## ZnMg<sub>2</sub>P<sub>2</sub> (#156), Li substituting for Mg, 1a position (0, 0, 0), optimal growth conditions for forming this defect
r2SCAN with HSE06 band edges results
formation energy with Fermi level in mid gap: 0.21 eV

## sulvanite copper niobium sulfide, neutral vacancy on the S sublattice, S-rich
r2SCAN meta-GGA results
unrelaxed formation energy: 4.24 eV
change of net moment: 0.0 μB

## Al<sub>2</sub>ScF<sub>9</sub> (#164), (0001) slab, outermost layer a half layer of F, subsurface Al
r2SCAN meta-GGA results
surface energy: 0.95 J/m2

## MoPr<sub>2</sub>B<sub>2</sub>O<sub>9</sub> (#2), Be substituting for B, 2i Wyckoff site with reduced coordinates (0.24, 0.75, 0.84)
r2SCAN with HSE06 band edges results
emission width at 300 K (electron capture at charge 0): 0.80 eV

## weberite-type TaLa<sub>3</sub>O<sub>7</sub>, vacancy on the La sublattice, at (0, 0, 0), Wyckoff 4a
r2SCAN with HSE06 band edges results
remark: By its imaginary polar vibration the perfect crystal would distort at 0 K, and these numbers are for the undistorted form
transition level above valence band (+3/+2): 0.67 eV
transition level below conduction band (+3/+2): 4.33 eV

## CaBaAs<sub>2</sub> (#187), (10-10) slab, outermost layer Ca, subsurface 2 As and, on the other side, outermost layer Ba, subsurface 2 As
r2SCAN+rVV10 results
mean surface energy: 0.75 J/m²
mean tensile surface stress averaged over directions: 0.3 N/m

## BaCu2GeS4 (P3121), F on S's site, site 6c at 0.05 0.53 0.05
HSE06 hybrid DFT results
transition level above valence band (+1/-1): 1.39 eV
transition level below conduction band (+1/-1): 1.00 eV

## BeGeAs<sub>2</sub> (#122), interstitial As
r2SCAN with HSE06 band edges results
zero phonon line (hole capture at charge -1): 0.66 eV
relaxation energy (hole capture at charge -1): 0.19 eV
mean phonon energy (hole capture at charge -1): 25 meV
lower bound on the Huang Rhys factor (hole capture at charge -1): 7.5
classical barrier to nonradiative capture (hole capture at charge -1): 0.29 eV
emission peak if radiative (hole capture at charge -1): 0.47 eV

## Mo<sub>2</sub>EuTlO<sub>8</sub> (#126), (2 0 1) slab, outermost layer O (out of Mo<sub>2</sub>O<sub>2</sub>), subsurface O, a half layer of Mo<sub>2</sub>O<sub>2</sub>, O, O, TlEu, O, O, O, Mo<sub>2</sub>O (out of Mo<sub>2</sub>O<sub>2</sub>) and O
r2SCAN meta-GGA results
tensile surface stress averaged over directions: 0.9 N/m

## RbSmO2 (R-3m), Ba on Rb's site
r2SCAN with HSE06 band edges results
remark: further charges may be stable
unpaired electrons (charge +1): 0.00
unpaired electrons (charge 0): 1

## trivanadium heptoxide (#15), (0 0 1) slab, outermost layer O, subsurface O and V<sub>2</sub>O<sub>2</sub>
r2SCAN+U results
surface energy: 0.75 J/m2

## Mn<sub>4</sub>Nb<sub>5</sub>P<sub>4</sub> (#87), (1 1 0) slab, outermost layer Mn, subsurface Mn
r2SCAN meta-GGA results
work function: 3.55 eV

## Y<sub>3</sub>LuO<sub>6</sub> (#5), interstitial Y
HSE06 hybrid DFT results
remark: further charges may be stable
transition level above valence band (-1/-2): 5.15 eV
transition level below conduction band (-1/-2): 0.44 eV

## PtCoAgO<sub>4</sub> (#74), (1 0 1) slab, outermost layer a half layer of Co, subsurface Ag, from the bulk band edges
r2SCAN+U results
ionization potential: 4.63 eV

## thoreaulite (Ta<sub>2</sub>SnO<sub>6</sub>), vacancy on the O sublattice, crystallographic site 8f, atomic coordinates (0.07, 0.08, 0.59)
r2SCAN with HSE06 band edges results
remark: further charges may be stable
unpaired electrons (charge +2): 0.00
unpaired electrons (charge +1): 1
unpaired electrons (charge 0): 0.00

## AsPO4 (Pnma), (001) surface, ending in 2 O (out of PO2) over As, P (out of PO2) and O, from the bulk band edges
HSE06 hybrid DFT results
electron affinity: 1.95 eV